formula & symmetry & theory & remark & resistivity at 300 K [μΩ cm] \\
\hline
LaPdGeP & P4/nmm & DFT-PBEsol & - & 45.4 \\
VIr & Cmcm & DFT-PBEsol & doubtful & 73.5 \\
V4InSiC2 & P-6m2 & DFT-r2SCAN & - & 33.7 \\
Ba2In3Sn & Cm & DFT-PBEsol & doubtful: this method may have relaxed the cell to another structure than the given one & 121.7 \\